{"compound": "WMnIr2", "space_group": "I4/mmm", "method": "r2SCAN", "real part ε1 of the complex permittivity for 633 nm light": 12, "dielectric loss factor ε″ at 633 nm wavelength": 32}
{"compound": "CaLa4Bi5", "space_group": "Immm", "method": "r2SCAN+rVV10", "real part ε1 of the complex permittivity for 633 nm light": 6.4, "dielectric loss factor ε″ at 633 nm wavelength": 8.1}
{"compound": "Mg6RhAg5", "space_group": "Immm", "method": "r2SCAN", "real part ε1 of the complex permittivity for 633 nm light": -11, "dielectric loss factor ε″ at 633 nm wavelength": 11}
{"compound": "Sr2Sc2Bi2As", "space_group": "I4/mmm", "method": "r2SCAN+rVV10", "real part ε1 of the complex permittivity for 633 nm light": 9.7, "dielectric loss factor ε″ at 633 nm wavelength": 11}
{"compound": "MgCu2Ga3", "space_group": "Immm", "method": "r2SCAN", "real part ε1 of the complex permittivity for 633 nm light": -27, "dielectric loss factor ε″ at 633 nm wavelength": 29}
{"compound": "Ca2Pt6Ge3", "space_group": "P-62m", "method": "r2SCAN", "real part ε1 of the complex permittivity for 633 nm light": -0.07, "dielectric loss factor ε″ at 633 nm wavelength": 16}
{"compound": "Ca2LaRu", "space_group": "Cmcm", "method": "r2SCAN+rVV10", "real part ε1 of the complex permittivity for 633 nm light": -1.4, "dielectric loss factor ε″ at 633 nm wavelength": 16}
{"compound": "Cu3AlSe4", "space_group": "I-42m", "method": "r2SCAN", "real part ε1 of the complex permittivity for 633 nm light": 0.38, "dielectric loss factor ε″ at 633 nm wavelength": 0.72}
{"compound": "Pt2Bi2Te", "space_group": "P2_1/m", "method": "r2SCAN+rVV10", "real part ε1 of the complex permittivity for 633 nm light": -2.0, "dielectric loss factor ε″ at 633 nm wavelength": 24}
{"compound": "La2RhPt6B", "space_group": "R-3m", "method": "r2SCAN", "real part ε1 of the complex permittivity for 633 nm light": -0.46, "dielectric loss factor ε″ at 633 nm wavelength": 23}
{"compound": "Ca2ZnGa", "space_group": "P4/mmm", "method": "r2SCAN", "real part ε1 of the complex permittivity for 633 nm light": -7.6, "dielectric loss factor ε″ at 633 nm wavelength": 12}
{"compound": "MgZrIr2", "space_group": "P4/mmm", "method": "r2SCAN", "real part ε1 of the complex permittivity for 633 nm light": -0.61, "dielectric loss factor ε″ at 633 nm wavelength": 27}
{"compound": "Pt15ZnSn4", "space_group": "P4/mmm", "method": "r2SCAN", "real part ε1 of the complex permittivity for 633 nm light": 11, "dielectric loss factor ε″ at 633 nm wavelength": 41}
{"compound": "Ti3ON", "space_group": "R3c", "method": "r2SCAN", "real part ε1 of the complex permittivity for 633 nm light": 3.9, "dielectric loss factor ε″ at 633 nm wavelength": 17}
{"compound": "InSn2S4", "space_group": "Cmmm", "method": "r2SCAN", "real part ε1 of the complex permittivity for 633 nm light": 10, "dielectric loss factor ε″ at 633 nm wavelength": 7.6}
{"compound": "Ag3Bi3InSe8", "space_group": "R-3m", "method": "r2SCAN+rVV10", "real part ε1 of the complex permittivity for 633 nm light": 23, "dielectric loss factor ε″ at 633 nm wavelength": 13}